Cd₃SeS₂ (Imm2), temperature: 300, grain: 20 / HSE / κ_ph at room temperature along the most thermally conductive direction, from the BTE at the HSE06 level 11.33 W/m-K / Tr(κ_L)/3 of the isotope-pure crystal at room temperature from the phonon Boltzmann equation with HSE06 11.36 W/m-K / τ_4ph⁻¹/τ_tot⁻¹ for heat-carrying phonons at room temperature (HSE06, Boltzmann equation) 26.8 % / phonon mean-free-path at a normalised accumulated thermal conductivity of 0.5 at room temperature (Peierls–Boltzmann equation, HSE06) 288.0 nm / κ_lat (a axis, 300 K, HSE06 BTE) 11.33 W/m-K / lattice thermal conductivity along the b axis at room temperature from the Boltzmann transport equation with HSE06 10.67 W/m-K